Calculated properties

monoclinic ZnCoF₅ (C2/c, monoclinic) | r2SCAN+U shifted to the HSE06 gap | photon energy hν at the 1 per micron onset of direct absorption: 4.15 eV | calculated absorption onset relative to the band gap: 0.25 eV | photon energy hν at the 10 per micron onset of direct absorption: 4.82 eV | direct optical absorption coefficient α at λ = 589 nm: 0.00 per μm | ideal solar conversion efficiency of a 0.5 micron thick PV cell without phonon-assisted absorption: 0.0 %
orthorhombic Na₃I₂Cl (Immm, orthorhombic) | r2SCAN+rVV10 shifted to the HSE06 gap | photon energy hν at the 1 per micron onset of direct absorption: 4.85 eV | calculated absorption onset relative to the band gap: 0.23 eV | photon energy hν at the 10 per micron onset of direct absorption: 5.96 eV | direct optical absorption coefficient α at λ = 589 nm: 0.00 per μm | ideal solar conversion efficiency of a 0.5 micron thick PV cell without phonon-assisted absorption: 0.0 %
trigonal Ac₃Be₂CrO₈ (P3̄m1, trigonal) | r2SCAN+U shifted to the HSE06 gap | photon energy hν at the 1 per micron onset of direct absorption: 5.56 eV | calculated absorption onset relative to the band gap: 0.35 eV | photon energy hν at the 10 per micron onset of direct absorption: 5.96 eV | direct optical absorption coefficient α at λ = 589 nm: 0.00 per μm | ideal solar conversion efficiency of a 0.5 micron thick PV cell without phonon-assisted absorption: 0.0 %
triclinic C₃₂H₂₆CoF₆N₄O₆ (P1̄, triclinic) | r2SCAN+rVV10 shifted to the HSE06 gap | photon energy hν at the 1 per micron onset of direct absorption: 3.41 eV | calculated absorption onset relative to the band gap: 0.31 eV | photon energy hν at the 10 per micron onset of direct absorption: 4.92 eV | direct optical absorption coefficient α at λ = 589 nm: 0.00 per μm | ideal solar conversion efficiency of a 0.5 micron thick PV cell without phonon-assisted absorption: 2.0 %
rhombohedral NaMnF₃ (R3c, rhombohedral) | r2SCAN+U shifted to the HSE06 gap | photon energy hν at the 1 per micron onset of direct absorption: 5.96 eV | calculated absorption onset relative to the band gap: 0.87 eV | photon energy hν at the 10 per micron onset of direct absorption: 7.03 eV | direct optical absorption coefficient α at λ = 589 nm: 0.00 per μm | ideal solar conversion efficiency of a 0.5 micron thick PV cell without phonon-assisted absorption: 0.0 %
CsV3O8 (P21/m) | r2SCAN shifted to the HSE06 gap | photon energy hν at the 1 per micron onset of direct absorption: 3.57 eV | calculated absorption onset relative to the band gap: 0.12 eV | photon energy hν at the 10 per micron onset of direct absorption: 3.61 eV | direct optical absorption coefficient α at λ = 589 nm: 0.00 per μm | ideal solar conversion efficiency of a 0.5 micron thick PV cell without phonon-assisted absorption: 0.9 %
trigonal Fr₃Y(AsO₄)₂ (P3̄m1, trigonal) | r2SCAN shifted to the HSE06 gap | photon energy hν at the 1 per micron onset of direct absorption: 6.37 eV | calculated absorption onset relative to the band gap: 0.82 eV | photon energy hν at the 10 per micron onset of direct absorption: 6.94 eV | direct optical absorption coefficient α at λ = 589 nm: 0.00 per μm | ideal solar conversion efficiency of a 0.5 micron thick PV cell without phonon-assisted absorption: 0.0 %
Na5VCl8 (Cmmm) | r2SCAN+U+rVV10 shifted to the HSE06 gap | photon energy hν at the 1 per micron onset of direct absorption: 4.03 eV | calculated absorption onset relative to the band gap: 0.99 eV | photon energy hν at the 10 per micron onset of direct absorption: 4.11 eV | direct optical absorption coefficient α at λ = 589 nm: 0.00 per μm | ideal solar conversion efficiency of a 0.5 micron thick PV cell without phonon-assisted absorption: 0.1 %
monoclinic Hg₂ReO₅(OH) (Cm, monoclinic) | r2SCAN+rVV10 shifted to the HSE06 gap | photon energy hν at the 1 per micron onset of direct absorption: 4.12 eV | calculated absorption onset relative to the band gap: 0.28 eV | photon energy hν at the 10 per micron onset of direct absorption: 4.88 eV | direct optical absorption coefficient α at λ = 589 nm: 0.00 per μm | ideal solar conversion efficiency of a 0.5 micron thick PV cell without phonon-assisted absorption: 0.0 %
raspite (PbWO₄) (P2₁/c, monoclinic) | r2SCAN shifted to the HSE06 gap | photon energy hν at the 1 per micron onset of direct absorption: 4.08 eV | calculated absorption onset relative to the band gap: 0.15 eV | photon energy hν at the 10 per micron onset of direct absorption: 4.67 eV | direct optical absorption coefficient α at λ = 589 nm: 0.00 per μm | ideal solar conversion efficiency of a 0.5 micron thick PV cell without phonon-assisted absorption: 0.0 %
orthorhombic RbBi₃O₄Cl₂ (Amm2, orthorhombic) | r2SCAN shifted to the HSE06 gap+SOC | photon energy hν at the 1 per micron onset of direct absorption: 3.39 eV | calculated absorption onset relative to the band gap: 0.20 eV | photon energy hν at the 10 per micron onset of direct absorption: 4.11 eV | direct optical absorption coefficient α at λ = 589 nm: 0.00 per μm | ideal solar conversion efficiency of a 0.5 micron thick PV cell without phonon-assisted absorption: 1.5 %
triclinic C₂₄H₂₈B₂CaN₁₆O₂ (P1̄, triclinic) | r2SCAN+rVV10 shifted to the HSE06 gap | photon energy hν at the 1 per micron onset of direct absorption: 5.57 eV | calculated absorption onset relative to the band gap: 0.10 eV | photon energy hν at the 10 per micron onset of direct absorption: 5.68 eV | direct optical absorption coefficient α at λ = 589 nm: 0.00 per μm | ideal solar conversion efficiency of a 0.5 micron thick PV cell without phonon-assisted absorption: 0.0 %
monoclinic MgAsS₃ (C2/m, monoclinic) | r2SCAN+rVV10 shifted to the HSE06 gap | photon energy hν at the 1 per micron onset of direct absorption: 3.39 eV | calculated absorption onset relative to the band gap: 0.22 eV | photon energy hν at the 10 per micron onset of direct absorption: 3.61 eV | direct optical absorption coefficient α at λ = 589 nm: 0.00 per μm | ideal solar conversion efficiency of a 0.5 micron thick PV cell without phonon-assisted absorption: 1.7 %
BaB12H12 (P31c) | r2SCAN shifted to the HSE06 gap | photon energy hν at the 1 per micron onset of direct absorption: 7.10 eV | calculated absorption onset relative to the band gap: 0.14 eV | photon energy hν at the 10 per micron onset of direct absorption: 7.17 eV | direct optical absorption coefficient α at λ = 589 nm: 0.00 per μm | ideal solar conversion efficiency of a 0.5 micron thick PV cell without phonon-assisted absorption: 0.0 %
monoclinic K₂Sr₃I₈ (C2/m, monoclinic) | r2SCAN+rVV10 shifted to the HSE06 gap | photon energy hν at the 1 per micron onset of direct absorption: 5.21 eV | calculated absorption onset relative to the band gap: 0.14 eV | photon energy hν at the 10 per micron onset of direct absorption: 5.45 eV | direct optical absorption coefficient α at λ = 589 nm: 0.00 per μm | ideal solar conversion efficiency of a 0.5 micron thick PV cell without phonon-assisted absorption: 0.0 %
triclinic C₄H₆N₂O₄S (P1̄, triclinic) | r2SCAN+rVV10 shifted to the HSE06 gap | photon energy hν at the 1 per micron onset of direct absorption: 4.02 eV | calculated absorption onset relative to the band gap: 0.15 eV | photon energy hν at the 10 per micron onset of direct absorption: 4.91 eV | direct optical absorption coefficient α at λ = 589 nm: 0.00 per μm | ideal solar conversion efficiency of a 0.5 micron thick PV cell without phonon-assisted absorption: 0.0 %
Ba2GeO2S2 (P21/m) | r2SCAN shifted to the HSE06 gap | photon energy hν at the 1 per micron onset of direct absorption: 4.72 eV | calculated absorption onset relative to the band gap: 0.71 eV | photon energy hν at the 10 per micron onset of direct absorption: 5.08 eV | direct optical absorption coefficient α at λ = 589 nm: 0.00 per μm | ideal solar conversion efficiency of a 0.5 micron thick PV cell without phonon-assisted absorption: 0.0 %
rhombohedral NaLuS₂ (R3̄m, rhombohedral) | r2SCAN shifted to the HSE06 gap | photon energy hν at the 1 per micron onset of direct absorption: 4.34 eV | calculated absorption onset relative to the band gap: 1.06 eV | photon energy hν at the 10 per micron onset of direct absorption: 4.39 eV | direct optical absorption coefficient α at λ = 589 nm: 0.00 per μm | ideal solar conversion efficiency of a 0.5 micron thick PV cell without phonon-assisted absorption: 0.0 %
hexagonal YScSi₄CN₆ (P6₃mc, hexagonal) | r2SCAN shifted to the HSE06 gap | photon energy hν at the 1 per micron onset of direct absorption: 3.54 eV | calculated absorption onset relative to the band gap: 0.15 eV | photon energy hν at the 10 per micron onset of direct absorption: 3.96 eV | direct optical absorption coefficient α at λ = 589 nm: 0.00 per μm | ideal solar conversion efficiency of a 0.5 micron thick PV cell without phonon-assisted absorption: 1.1 %
Na2ZnU2(C2O4)6·4H2O (P-1) | r2SCAN+U shifted to the HSE06 gap | photon energy hν at the 1 per micron onset of direct absorption: 4.06 eV | calculated absorption onset relative to the band gap: 0.73 eV | photon energy hν at the 10 per micron onset of direct absorption: 5.50 eV | direct optical absorption coefficient α at λ = 589 nm: 0.00 per μm | ideal solar conversion efficiency of a 0.5 micron thick PV cell without phonon-assisted absorption: 0.6 %
CuTa2(P2O7)3 (P21/c) | r2SCAN shifted to the HSE06 gap | photon energy hν at the 1 per micron onset of direct absorption: 5.37 eV | calculated absorption onset relative to the band gap: 1.13 eV | photon energy hν at the 10 per micron onset of direct absorption: 6.55 eV | direct optical absorption coefficient α at λ = 589 nm: 0.00 per μm | ideal solar conversion efficiency of a 0.5 micron thick PV cell without phonon-assisted absorption: 0.0 %
AuInF6 (P41212) | r2SCAN shifted to the HSE06 gap | photon energy hν at the 1 per micron onset of direct absorption: 4.76 eV | calculated absorption onset relative to the band gap: 0.12 eV | photon energy hν at the 10 per micron onset of direct absorption: 5.77 eV | direct optical absorption coefficient α at λ = 589 nm: 0.00 per μm | ideal solar conversion efficiency of a 0.5 micron thick PV cell without phonon-assisted absorption: 0.0 %
hexagonal LiAl₂(OH)₆Br | r2SCAN+rVV10 shifted to the HSE06 gap | photon energy hν at the 1 per micron onset of direct absorption: 5.95 eV | calculated absorption onset relative to the band gap: 0.02 eV | photon energy hν at the 10 per micron onset of direct absorption: 6.57 eV | direct optical absorption coefficient α at λ = 589 nm: 0.00 per μm | ideal solar conversion efficiency of a 0.5 micron thick PV cell without phonon-assisted absorption: 0.0 %
MgFeCl5 (C2/c) | r2SCAN+U+rVV10 shifted to the HSE06 gap | photon energy hν at the 1 per micron onset of direct absorption: 3.03 eV | calculated absorption onset relative to the band gap: 0.02 eV | photon energy hν at the 10 per micron onset of direct absorption: 3.11 eV | direct optical absorption coefficient α at λ = 589 nm: 0.00 per μm | ideal solar conversion efficiency of a 0.5 micron thick PV cell without phonon-assisted absorption: 4.3 %
tetragonal PbCdIn₂Cl₆ (P4mm, tetragonal) | r2SCAN+rVV10 shifted to the HSE06 gap | photon energy hν at the 1 per micron onset of direct absorption: 4.17 eV | calculated absorption onset relative to the band gap: 0.49 eV | photon energy hν at the 10 per micron onset of direct absorption: 4.36 eV | direct optical absorption coefficient α at λ = 589 nm: 0.00 per μm | ideal solar conversion efficiency of a 0.5 micron thick PV cell without phonon-assisted absorption: 0.0 %
RbHTeOF4 (C2/c) | r2SCAN shifted to the HSE06 gap | photon energy hν at the 1 per micron onset of direct absorption: 6.88 eV | calculated absorption onset relative to the band gap: 0.29 eV | photon energy hν at the 10 per micron onset of direct absorption: 6.96 eV | direct optical absorption coefficient α at λ = 589 nm: 0.00 per μm | ideal solar conversion efficiency of a 0.5 micron thick PV cell without phonon-assisted absorption: 0.0 %
triclinic C₁₂H₁₉NNiSi (P1̄, triclinic) | r2SCAN+rVV10 shifted to the HSE06 gap | photon energy hν at the 1 per micron onset of direct absorption: 3.96 eV | calculated absorption onset relative to the band gap: 0.19 eV | photon energy hν at the 10 per micron onset of direct absorption: 4.39 eV | direct optical absorption coefficient α at λ = 589 nm: 0.00 per μm | ideal solar conversion efficiency of a 0.5 micron thick PV cell without phonon-assisted absorption: 0.1 %
trigonal KSeO₃F (P3̄m1, trigonal) | r2SCAN shifted to the HSE06 gap | photon energy hν at the 1 per micron onset of direct absorption: 6.47 eV | calculated absorption onset relative to the band gap: 0.79 eV | photon energy hν at the 10 per micron onset of direct absorption: 7.23 eV | direct optical absorption coefficient α at λ = 589 nm: 0.00 per μm | ideal solar conversion efficiency of a 0.5 micron thick PV cell without phonon-assisted absorption: 0.0 %
orthorhombic Tl₂NiCl₃F (Immm, orthorhombic) | r2SCAN+U shifted to the HSE06 gap | photon energy hν at the 1 per micron onset of direct absorption: 3.70 eV | calculated absorption onset relative to the band gap: 0.31 eV | photon energy hν at the 10 per micron onset of direct absorption: 4.64 eV | direct optical absorption coefficient α at λ = 589 nm: 0.00 per μm | ideal solar conversion efficiency of a 0.5 micron thick PV cell without phonon-assisted absorption: 0.8 %
matlockite-type BaHCl | r2SCAN shifted to the HSE06 gap | photon energy hν at the 1 per micron onset of direct absorption: 4.96 eV | calculated absorption onset relative to the band gap: 0.44 eV | photon energy hν at the 10 per micron onset of direct absorption: 5.88 eV | direct optical absorption coefficient α at λ = 589 nm: 0.00 per μm | ideal solar conversion efficiency of a 0.5 micron thick PV cell without phonon-assisted absorption: 0.0 %
monoclinic AuAsP₂O₈ (C2/m, monoclinic) | r2SCAN shifted to the HSE06 gap | photon energy hν at the 1 per micron onset of direct absorption: 3.28 eV | calculated absorption onset relative to the band gap: 0.26 eV | photon energy hν at the 10 per micron onset of direct absorption: 5.89 eV | direct optical absorption coefficient α at λ = 589 nm: 0.00 per μm | ideal solar conversion efficiency of a 0.5 micron thick PV cell without phonon-assisted absorption: 2.2 %
monoclinic NdTa₃O₉ (P2₁/m, monoclinic) | r2SCAN shifted to the HSE06 gap (remark: 4f levels left out) | photon energy hν at the 1 per micron onset of direct absorption: 5.01 eV | calculated absorption onset relative to the band gap: 0.20 eV | photon energy hν at the 10 per micron onset of direct absorption: 5.15 eV | direct optical absorption coefficient α at λ = 589 nm: 0.00 per μm | ideal solar conversion efficiency of a 0.5 micron thick PV cell without phonon-assisted absorption: 0.0 %